First-principles data

With LDA, we obtain for the (001) surface of Pt5P2 (space group C2/c) (11.0 Å film) a work function of 5.2 eV.